{"formula": "ordered In0.5Al0.5N", "sg": "P-3m1, trigonal", "xc": "r2SCAN", "theoretical band gap [eV]": 1.51, "observed": "In0.5Al0.5N (alloy, wurtzite, P63mc): optical gap 2.56 eV (film, sputtered on sapphire, degenerate n-type 10^20-10^21 cm-3, Burstein-Moss shifted)"}
{"formula": "InGa2AlSb4", "sg": "Ama2", "xc": "HSE06", "theoretical band gap [eV]": 0.62}
{"formula": "Sr4Ga6O12S", "sg": "I-43m", "xc": "HSE06", "theoretical band gap [eV]": 3.83}
{"formula": "BiScBa2O6", "sg": "P4/mmm, tetragonal", "case": "P4/mmm ordering, 33% unlike pairs", "xc": "HSE06", "remark": "doubtful", "theoretical band gap [eV]": 0.37}